formula	case	functional	result
abstraction TS for Al(CH3)3(g) + NH2(g) → Al(CH2)(CH3)2(g) + NH3(g)	via the spin-doublet route	ωB97X-D3(BJ)	imaginary frequency magnitude 1431 1/cm; d(Al–N) of the additional bond between the reactants 1.93 angstrom; Mayer bond order of the additional Al–N bond between the two reactants 0.71; sum of Hirshfeld atomic charges Σq over the fragment from reactant 1 0.07 e; fragment spin population of reactant 1 0.91
transition state of the gas-phase reaction Mo(N(CH3)2)4 + Si(NH2)4 → Mo(N(CH3)2)3(NH2) + Si(NH2)3(N(CH3)2)	singlet path, step 1 of 2; second reactant: a molecular model of an amino group; surface modeled: silicon nitride	ωB97X-D3(BJ)	imaginary frequency magnitude 89 1/cm; sum of Hirshfeld atomic charges Σq over the fragment from reactant 1 -0.10 e